r²SCAN+rVV10 gives NiOs2PdSn4Ta4 [I-4] (biaxial ε∥ = -1.5%, (001) plane) an effective mass of electrons of 0.62 m_0.